DFT results

Crystal, Symmetry, Method, Magnetic moment per atom [μB/atom]
LiMg5NiMnO8, "Immm, No. 71", r2SCAN+rVV10, 0.0